Computed values

[r²SCAN+rVV10] amorphous SiO2 with a surface OH density of 4.1 nm⁻², reaction O-H* + GaMe3 → O-GaMe2* + CH4 (first ligand exchange), in-plane supercell area of 1.45 nm² (remark: one patch of a glass that a learned potential made): vacuum-referenced highest occupied level of the unreacted slab = -8.14 eV, pre-reaction slab LUMO (vs. vacuum) = -1.94 eV, energy of the slab's highest occupied state with respect to vacuum after reaction and desorption of any gaseous byproduct = -7.02 eV, position of the reacted slab's lowest empty electronic state relative to E_vac after release of any product gas = -1.74 eV
[r²SCAN+rVV10] (100) silicon with a 2×1 dimer reconstruction and every dimer atom singly H-terminated, etch step (*Si)2(*SiH)Si(OCH3) + H2O(g) → (*Si)2Si(OCH3)(OH) + *SiH2 (H2O breaking the Si-Si dimer bond), simulation cell of 1.18 nm² (remark: its k-points omit Γ, so the gap may be too wide): vacuum-aligned HOMO level of the starting slab = -5.19 eV, E_LUMO (slab, before reaction, vs. vacuum) = -3.55 eV